We ran GGA-PBEsol on a neutral manganese-on-antimony antisite defect in CrMnSb2O8 in Cmmm (24 atoms per supercell) (remark: not the ground state; doubtful: the moment doesn't fit the electron count, so bands are partly filled on this k-mesh) and found that its near-Fermi-level density of states (DOS, window half-width ≈ 0.4 eV) is 0.320 states/eV per atom, its DOS spin polarization near EF is 75.06 %, its total magnetic moment per cell is 15.84 μ_B and its highest spin magnetic moment among all atomic sites is 2.951 μ_B. We ran r²SCAN+SOC on a neutral vacancy on the palladium sublattice in Sc4PdGa3 in Pmm2 (32 atoms per supercell) and found that its near-Fermi-level density of states (DOS, window half-width ≈ 0.4 eV) is 0.757 states/eV per atom. When a neutral Ag interstitial in AgSn2InTe4 in P2/m (32-atom cell) is calculated with r²SCAN+SOC, the near-Fermi-level density of states (DOS, window half-width ≈ 0.4 eV) is 0.350 states/eV per atom. We ran r²SCAN+SOC on an arsenic-for-germanium substitution in Pt4GeSi in P4/mmm (sublattice concentration 1/4) and found that its near-Fermi-level density of states (DOS, window half-width ≈ 0.4 eV) is 0.270 states/eV per atom. When a neutral vacancy on the tin sublattice in Sc4Sn3 in I-43d (28 atoms per supercell) is calculated with TM, the near-Fermi-level density of states (DOS, window half-width ≈ 0.4 eV) is 0.872 states/eV per atom. When a neutral platinum-on-palladium antisite defect (site 1 of 2) in CrPtPd6 in P4/mmm (32 atoms per supercell) is calculated with GGA-PBEsol, the near-Fermi-level density of states (DOS, window half-width ≈ 0.4 eV) is 1.351 states/eV per atom, the DOS spin polarization near EF is 29.90 % and the highest spin magnetic moment among all atomic sites is 2.657 μ_B. When Mg4TeSeS10 in P-1 is calculated with GGA-PBEsol, the near-Fermi-level density of states (DOS, window half-width ≈ 0.4 eV) is 0.241 states/eV per atom. We ran HSEsol on Pd substituting for Ir in CrIr in P-6m2 (1 in 18) and found that its near-Fermi-level density of states (DOS, window half-width ≈ 0.4 eV) is 0.669 states/eV per atom. We ran HISS on a silver-for-silicon substitution in nickel disilicide in Fm-3m (sublattice concentration 1/16) and found that its near-Fermi-level density of states (DOS, window half-width ≈ 0.4 eV) is 0.138 states/eV per atom. When a lead-for-bismuth substitution in Mg2InBi in P4/mmm (sublattice concentration 1/8) is calculated with HSE06, the near-Fermi-level density of states (DOS, window half-width ≈ 0.4 eV) is 0.336 states/eV per atom. When PdNiGe in P4/nmm is calculated with vdW-DF3-opt1, the near-Fermi-level density of states (DOS, window half-width ≈ 0.4 eV) is 0.218 states/eV per atom. We ran r²SCAN+SOC on a neutral vacancy on the silver sublattice (site 1 of 3) in Ba6Ag5Ga in C2/m (24 atoms per supercell) and found that its near-Fermi-level density of states (DOS, window half-width ≈ 0.4 eV) is 0.791 states/eV per atom. We ran GGA-PBEsol on Hf2TaRu in P4/mmm and found that its near-Fermi-level density of states (DOS, window half-width ≈ 0.4 eV) is 0.879 states/eV per atom. We ran r²SCAN on a niobium-for-titanium substitution (site 3 of 4) in Ti4ZnGa11 in P4mm (Nb doping level: 25%) and found that its near-Fermi-level density of states (DOS, window half-width ≈ 0.4 eV) is 0.273 states/eV per atom. We ran r²SCAN on TiAu2Ga in P4/mmm and found that its near-Fermi-level density of states (DOS, window half-width ≈ 0.4 eV) is 0.510 states/eV per atom, its DOS spin polarization near EF is 13.62 % and its highest spin magnetic moment among all atomic sites is 0.761 μ_B. When Co11Pb3Si2 in P4/mmm is calculated with GGA-PBEsol, the near-Fermi-level density of states (DOS, window half-width ≈ 0.4 eV) is 1.264 states/eV per atom, the DOS spin polarization near EF is -49.71 %, the highest spin magnetic moment among all atomic sites is 1.402 μ_B, the MCA energy (positive for easy-axis anisotropy) is 0.157 meV atom⁻¹, the uniaxial magnetocrystalline anisotropy constant Ku (positive for easy axis) is 2.014 MJ/m³ and the element-resolved orbital moment for the most magnetic element is 0.062 μ_B. We ran vdW-DF3-opt1 on an arsenic-for-magnesium substitution in AlB2-type magnesium diboride (sublattice concentration 1/18) and found that its near-Fermi-level density of states (DOS, window half-width ≈ 0.4 eV) is 0.226 states/eV per atom. When TaNb3Zn4 in I4mm is calculated with GGA-PBEsol, the near-Fermi-level density of states (DOS, window half-width ≈ 0.4 eV) is 0.818 states/eV per atom, the highest zone-center phonon frequency of the computed cell is 219.8 1/cm and the ΔE_mix vs. P4/nmm TaZn and P4/nmm NbZn is 0.352 meV atom⁻¹. We ran r²SCAN on a copper-for-tin substitution (site 2 of 2) in Sn3Sb2Se6 in P-31m (sublattice concentration 1/9) (remark: doubtful) and found that its near-Fermi-level density of states (DOS, window half-width ≈ 0.4 eV) is 0.182 states/eV per atom. When Ti substituting for Co in C15 NbCo2 in Fd-3m (1 in 16) is calculated with GGA-PBEsol (remark: doubtful: the average over energy may be far from the value at the Fermi level itself, and can even change the other way), the near-Fermi-level density of states (DOS, window half-width ≈ 0.4 eV) is 1.444 states/eV per atom. We ran GGA-PBEsol on Ca2CoCu2O5 in Cmmm and found that its near-Fermi-level density of states (DOS, window half-width ≈ 0.4 eV) is 0.532 states/eV per atom, its DOS spin polarization near EF is -52.88 % and its highest spin magnetic moment among all atomic sites is 1.771 μ_B. We ran HISS on a gallium-for-platinum substitution in Sr2PtPd3 in R-3m (sublattice concentration 1/4) and found that its near-Fermi-level density of states (DOS, window half-width ≈ 0.4 eV) is 0.320 states/eV per atom. We ran r²SCAN on a cadmium-for-indium substitution (9-fold site) in AgIn5 in I4/mcm (sublattice concentration 1/20) and found that its near-Fermi-level density of states (DOS, window half-width ≈ 0.4 eV) is 0.336 states/eV per atom. We ran r²SCAN on a mercury-for-zinc substitution in Ti2ZnN MAX phase (Hg doping level: 25%) and found that its near-Fermi-level density of states (DOS, window half-width ≈ 0.4 eV) is 0.489 states/eV per atom.